Computed values

Compound, Space group, System, Theory, Result
MgScCu, #189, -, r2SCAN meta-GGA, density 3.951 g/cm³; mean distance to the nearest neighbour 2.720 Å; lattice constant a 7.182 Å; lattice constant c 3.748 Å; mean distance from the Cu site to its 9 nearest neighbours 2.789 Å
TiTaGaC, P-3m1, -3% biaxial strain in the (0001) plane, HSE06 hybrid DFT, lowest optical phonon at the zone centre (negative if imaginary) 80.14 cm⁻¹
ZrNiCuSi₂, #119, "+2.4% uniaxial strain along [100], other dimensions held", HISS, computed band gap 0.00 eV
BaMgAl₃, #119, +2% uniaxial strain along [100], MS-PBEl, "density of states within about 0.2 eV of the Fermi level 0.346 states/eV per atom; energy relative to the unstrained cell 2.134 meV/atom; uniaxial stress, positive in tension 1.387 GPa"